Simulation summary

Q: What does GGA-PBEsol give for H4MnO2Br2 (C2/m) (remark: not the ground state)?
A: The formation energy is -1.00 eV per atom.

Task: estimate the PET-OMat-S (machine-learned potential) result for a neutral sulfur-site vacancy (site 1 of 4) in Cd3S2Se (P3m1) (36-atom supercell, referenced to the pure elements).
Answer: formation energy 2.72 eV

Task: estimate the GGA-PBEsol result for the (110) facet of Co2PtPd intermetallic (Pmmm) (4.4 Å thick).
Answer: magnetic moment 1.21 μB per atom

Task: estimate the r²SCAN+rVV10 result for Al substituting for Ti in 1T-TiSe2 (P-3m1) (1 in 9).
Answer: substitution energy 1.98 eV

Q: What does TPSS give for YCoNi3B (yttrium cobalt nickel boride) (C222) (remark: doubtful: it includes the strain energy of another functional's geometry)?
A: The formation energy is -0.42 eV per atom.

Q: What does GGA-PBEsol give for the (11-20) facet of CoAg intermetallic (P-6m2) (6.7 Å thick)?
A: The density of states within about 0.2 eV of the Fermi level is 1.137 states/eV per atom, the spin polarisation near the Fermi level is -76.80 % and the largest spin moment on one atom is 1.776 μB.

Task: estimate the MACE-MPA-0 (machine-learned potential) result for HgInAlO4 (R3m).
Answer: formation energy -1.77 eV per atom

Task: estimate the GGA-PBE result for the (11-20) facet of sodium yttrium sulfide (NaYS2) (R-3m) (5.9 Å thick).
Answer: ionization energy 4.52 eV